Calculated properties

With DFT-HSE06, we obtain for substitutional Al on the Ti site adjacent to the O vacancy in rutile TiO$_{2}$ (charge 0, spin 1/2, about C1 symmetry, nucleus: Ti with 6 O at 1.91 to 2.01 Å, 3.54 Å from the atom with the most spin) (remark: hardly checked against measurements for such a metal; the orbital term is left out, and may be large) an A$_{dip}$(⁴⁷Ti) (A∥ = A$_{iso}$ + 2A_dip) of -0.55 MHz. Calculations on the Ti interstitial in beta-Si$_{3}$N$_{4}$ (charge +2, spin 1, about S6 symmetry, nucleus: Ti with 6 N at 2.39 Å, part of the defect and with the most spin) with r2SCAN on HSE06 geometries (remark: transition-metal guests' couplings missed their lab check; the orbital term is left out, and may be large; in a test radical the isotropic part was over 25% off the all-electron value) yield an A$_{dip}$(⁴⁷Ti) (A∥ = A$_{iso}$ + 2A_dip) of -0.38 MHz. With DFT-HSE06, we obtain for the Ti interstitial in 4H-SiC (4H polytype, charge +3, spin 1/2, about Cs symmetry, nucleus: Ti with 6 C at 1.96 to 2.42 Å and 6 Si at 2.23 to 2.54 Å, part of the defect and with the most spin) (remark: transition-metal guests' couplings missed their lab check; the orbital term is left out, and may be large) an A$_{dip}$(⁴⁷Ti) (A∥ = A$_{iso}$ + 2A_dip) of 10.1 MHz. Calculations on Ti on Hf's site in monoclinic HfO2 (P21/c) (charge -2, spin 1, about C1 symmetry, nucleus: Ti with 7 O at 2.14 to 2.34 Å, part of the defect and with the most spin) with r2SCAN on HSE06 geometries (remark: transition-metal guests' couplings missed their lab check; the orbital term is left out, and may be large; in a test radical the isotropic part was over 25% off the all-electron value) yield an A$_{dip}$(⁴⁷Ti) (A∥ = A$_{iso}$ + 2A_dip) of -2.75 MHz. With r2SCAN on HSE06 geometries, we obtain for Ti on a lattice site in diamond cubic Si (charge -1, spin 1/2, about D2d symmetry, nucleus: Ti with 4 Si at 2.50 Å, part of the defect and with the most spin) (remark: transition-metal guests' couplings missed their lab check; sensitive to the k-mesh; the orbital term is left out, and may be large; in a test radical the isotropic part was over 25% off the all-electron value) an A$_{dip}$(⁴⁷Ti) (A∥ = A$_{iso}$ + 2A_dip) of 6.11 MHz. With r2SCAN on HSE06 geometries, we obtain for substitutional Ti on the Si site in sinoite (Si$_{2}$N$_{2}$O) (charge -1, spin 1/2, about C1 symmetry, nucleus: Ti with 1 O at 1.84 Å and 3 N at 1.95 to 1.97 Å, part of the defect and with the most spin) (remark: transition-metal guests' couplings missed their lab check; the orbital term is left out, and may be large; in a test radical the isotropic part was over 25% off the all-electron value) an A$_{dip}$(⁴⁷Ti) (A∥ = A$_{iso}$ + 2A_dip) of 14.2 MHz.